Calculated properties

- H-precovered GaN(0001), reaction site excepted, reaction SiH2(g) + NH2* → NH(SiH3)* (insertion in a surface bond) at a surface Ga atom, θ_H = 0.75 ML, neighbouring Ga site occupied by H, cell area 1.05 nm²: HSE06-D3(BJ)//r2SCAN+rVV10 (remark: not checked against measurements; a higher saddle may lie on the way; a structure isn't fully relaxed; the surface rearranged as it relaxed) transition-state energy (relative to the separated reactants) -0.65 eV
- amorphous SiO2 with 4.1 OH/nm², reaction [CH2O3S]H* + RuO4 → [CH2O3S]ORuO2(OH)* at a full inhibitor layer of methanesulfonic acid (bound by MeSO3H + OH* → CH3SO3* + H2O; 3.4 per nm²), surface cell area 1.45 nm²: r2SCAN+rVV10 (remark: not checked against measurements; an unconfirmed saddle; one patch of a glass that a learned potential made; the slab has a lower form) transition-state energy (relative to the separated reactants) 0.89 eV, activation barrier (from the adsorbed state) 1.45 eV
- Cu2O(100) with 5.6 bridging OH/nm² (model of native copper oxide), reaction HfCl4 → HfCl3* + Cl* at a full inhibitor layer of butanethiol (bound by BuSH + OH* → C4H9S* + H2O; 5.6 per nm²), surface cell area 1.43 nm²: optB88-vdW//r2SCAN+rVV10 (remark: not checked against measurements; from a constrained structure, not a true saddle) transition-state energy (relative to the separated reactants) 3.81 eV, activation barrier (from the adsorbed state) 4.25 eV, shift of the transition-state energy by the inhibitor (inhibited less uninhibited surface, each at its best site) 4.80 eV
- amorphous SiO2 with one OH group to six Si (modelled as Si36O75H6), reaction Si-OH + NH3 → Si-NH2 + H2O of one molecule with one Si-OH bond, at one 1.62 Å bond picked for a low product, with the attacked Si bonded to 4 O, and the leaving O to 1 H and 1 Si at an angle of 114° to the bond: r2SCAN+rVV10 (remark: barely checked against measurements; the glass is a bond-switching model; probably about 0.2 eV too low, to judge by coupled cluster on molecules; the highest of 2 saddles) transition-state energy (relative to the free gas and the empty glass) 1.14 eV
- Ru(0001) (clean surface), reaction [C4H9S]* + AlCl3 → Cl* + [C4H9S]AlCl2 at a full inhibitor layer of butanethiol (bound by BuSH → C4H9S* + ½ H2; 5.7 per nm²), surface cell area 1.57 nm²: optB88-vdW//r2SCAN+rVV10 (remark: not checked against measurements; the top may be a constrained point on the way into the layer) transition-state energy (relative to the separated reactants) 1.63 eV
- W(110) (clean surface), reaction HfCp(NMe2)3 → Hf(C5H5)(NMe2)2* + NMe2* (HfCp(NMe2)3 = (cyclopentadienyl)tris(dimethylamido)hafnium) at a full inhibitor layer of butylphosphonic acid (bound by BuPO3H2 → PC4H10O3* + ½ H2; 5.4 per nm²), surface cell area 1.48 nm²: rev-vdW-DF2//r2SCAN+rVV10 (remark: not checked against measurements; a surface atom is drawn up, over an unknown barrier; from a constrained structure, not a true saddle) transition-state energy (relative to the separated reactants) 9.33 eV, activation barrier (from the adsorbed state) 9.93 eV, shift of the transition-state energy by the inhibitor (inhibited less uninhibited surface, each at its best site) 11.71 eV
- Mo(110) (clean surface), reaction SiH2(NEt2)2 → SiH(NEt2)2* + H* (SiH2(NEt2)2 = bis(diethylamino)silane) at a full inhibitor layer of aniline (bound by aniline → C6H6N* + ½ H2; 2.6 per nm²), less one molecule per cell,, surface cell area 1.54 nm²: r2SCAN+rVV10 (remark: not checked against measurements) transition-state energy (relative to the separated reactants) -2.79 eV, activation barrier (from the adsorbed state) 0.21 eV, reaction energy (from the separated reactants to the adsorbed products) -3.04 eV
- amorphous HfO2 with 6.7 OH/nm², reaction [C5H7O2]* + HfCl4 → Cl* + [C5H7O2]HfCl3* at a full inhibitor layer of acetylacetone (enol) (bound by Hacac + OH* → C5H7O2* + H2O; 3.3 per nm²), surface cell area 1.19 nm²: r2SCAN+rVV10 (remark: not checked against measurements; one patch of a glass that a learned potential made; the top may be a constrained point on the way into the layer) transition-state energy (relative to the separated reactants) -0.52 eV
- fluorine-doped silicate glass (SiOF) with 7 at% F (Si36F8O68 supercell), reaction Si-O + H2O → Si-OH + H-O of one molecule with one Si-O bond, single site selected for low E_TS, d(Si–O) = 1.62 Å, θ(Si–O–Si) = 135°, attacked Si bonded to 1 F + 3 O, leaving O to 2 Si: PBE0-D3(BJ) on r2SCAN+rVV10 geometries (remark: barely checked against measurements; the glass is a bond-switching model; probably about 0.2 eV too low, to judge by coupled cluster on molecules) transition-state energy (relative to the free gas and the empty glass) 0.75 eV, activation barrier (from the molecule's lowest state beside the bond) 1.08 eV
- β-Si3N4(0001) with surface group densities of 6.0 nm⁻² (OH) and 6.0 nm⁻² (NH), reaction O-H* + Ru(tmm)(CO)3 → O-Ru(CO)3(tmm·H)* (Ru(tmm)(CO)3 = tricarbonyl(trimethylenemethane)ruthenium) at a full inhibitor layer of bis(dimethylamino)dimethylsilane (bound by SiMe2(NMe2)2 + H* → SiC4H12N* + C2H7N; 2.0 per nm²), surface cell area 1.50 nm²: r2SCAN+rVV10 (remark: not checked against measurements; a structure isn't fully relaxed; from a constrained structure, not a true saddle; the slab has a lower form) transition-state energy (relative to the separated reactants) 3.63 eV, activation barrier (from the adsorbed state) 4.00 eV, shift of the transition-state energy by the inhibitor (inhibited less uninhibited surface, each at its best site) 2.79 eV
- TiN(100) (clean surface), reaction Mo(NMe2)4 → C8H23MoN4* + H* (by C-H scission, on the surface's metal atoms; Mo(NMe2)4 = tetrakis(dimethylamido)molybdenum) at a full inhibitor layer of aniline (bound by aniline → C6H6N* + ½ H2; 4.5 per nm²), less one molecule per cell,, surface cell area 1.78 nm²: optB88-vdW//r2SCAN+rVV10 (remark: not checked against measurements; from a constrained structure, not a true saddle) transition-state energy (relative to the separated reactants) 0.77 eV, activation barrier (from the adsorbed state) 1.84 eV, shift of the transition-state energy by the inhibitor (inhibited less uninhibited surface, each at its best site) 3.44 eV
- Al2O3 (amorphous, 7.2 surface F per nm²), reaction F* + aniline → NHPh* + HF, surface cell area 1.11 nm²: ωB97M-V//r2SCAN+rVV10 (remark: r2SCAN+rVV10 missed its lab check on barriers; one patch of a glass that a learned potential made; the slab has a lower form) transition-state energy (relative to the separated reactants) 0.23 eV